First-principles data

| Crystal | Symmetry | Method | Theoretical energy gap [eV] |
|---|---|---|---|
| ordered CsK1.5Na0.5H2F | C2 | HSE | 4.21 |